Simulation summary

H₃PO₄-mediated Si–N bond breaking with H₃O⁺ participation in the Si(NH₂)₃-NHSiH₃ cluster model of SiN_x in aqueous media, reactants plus 3 explicit H2O, preformed etchant complex conc. 1 M, associative mechanism by ωB97M-V/SMD//B3LYP-D4 (remark: this method missed its lab check) → Gibbs free energy of the third intermediate (adduct) relative to the separated reactants at 25 °C -126.1 kJ/mol, free energy of TS4 (2 hydrogen transfers) relative to the isolated reactants at 25 °C -125.7 kJ/mol, free energy ΔG of the fourth reaction intermediate referenced to infinitely separated reactants (adduct, 25 °C) -137.7 kJ/mol, free energy ΔG at 25 °C of transition state 5 (transfer of hydrogen) relative to the free reactants -133.9 kJ/mol, ΔG for forming the fifth intermediate, an adduct, from the separate reactants at 25 °C -154.6 kJ/mol, ΔG‡ of the Si-N bond-breaking transition state TS6 with respect to the separated reactants at 25 °C -112.4 kJ/mol
InGaZnO₄ [P2/m], complex of Al at the Zn position and interstitial O (Al_{Zn}–Oᵢ), ordered cation sublattice, most stable configuration taken separately for each charge state by HSE06 (remark: not checked against measurements) → change in charged-state formation energy at EF = VBM, q = -1, hydrostatic ΔV/V = -1.5% 75 meV, change in charged-state formation energy at EF = VBM, q = -1, hydrostatic ΔV/V = +1.5% -91 meV, ΔE_form (-2% biaxial strain, (001) plane, q = -1, EF at VBM) 494 meV, ΔE_form (+2% biaxial strain, (001) plane, q = -1, EF at VBM) -522 meV, formation energy relative to the unstrained crystal at -1% strain under [100] uniaxial stress, charge -1, Fermi energy at the valence band edge 73 meV
gaseous W(O)Me4 by PBE0-D3(BJ) → W-O bond distance, center to ligand 1.687 Å, d_min(W-C), central atom to ligand 2.129 Å, longest center-to-ligand W-C distance 2.170 Å, q(W) of the central atom, IAO 1.76 e, QTAIM atomic charge q(W) at the central atom 2.45 e
hydrolytic Si–N scission by the acid H₃O⁺(aq) in a SiF₃-NH₂ cluster representing silicon nitride, microsolvated by 3 extra waters, 1 mol/L etchant, associative route by ωB97M-V/SMD//B3LYP-D4 (remark: this method missed its lab check; probably too high, as the hydronium must stay beside the bond; ωB97M-V's Si-N barriers are far below those from measured etch rates) → Gibbs free energy barrier at 25 °C (largest rise from the reactants or any preceding minimum, including off-path minima) 59.8 kJ/mol, base-10 logarithm of the per-bond Eyring rate in s⁻¹ at 25 °C and an etchant concentration of 1 mol L⁻¹ 2.3
SF₆ adsorbed on OH-terminated amorphous SiO₂ (4.1 OH nm⁻²), associative (non-dissociative) adsorption at 0.69 nm⁻² by ωB97M-V//r2SCAN+rVV10 (remark: the same calculation in r2SCAN+rVV10 missed its lab check; one small patch, and a learned potential made the glass; the surface is metastable, as it has a lower form) → adsorption energy (negative if bound) -0.41 eV
Ti₈C₅ [R3̄m] by rev-vdW-DF2 (remark: not checked against measurements) → ΔEf -0.80 eV atom⁻¹
F on O's site in amorphous In-Ga oxide (In:Ga = 1:2), at an O site originally bonded to Ga at 1.90 Å, Ga at 1.90 Å, Ga at 1.97 Å, In at 2.54 Å, Fermi level at the conduction band minimum, against ½F2 and ½O2 by DD-PBE0 (remark: a learned potential made the glass; not checked against measurements; one site in one model; includes a lasting rearrangement of the glass) → E_f (q = -1) 1.70 eV
Ir [Fm-3m], C-O pair (interstitial C and O off-centre on a vacant Ir site), 108-site supercell, 1.30 Å apart, sharing no host neighbours, C beside 4 Ir, O beside 8 Ir by r2SCAN (remark: not checked against measurements; may include binding to the vacancy beside O; the interaction reaches far, so further shells and periodic images may matter) → binding energy of the complex (positive if association is favoured) 1.238 eV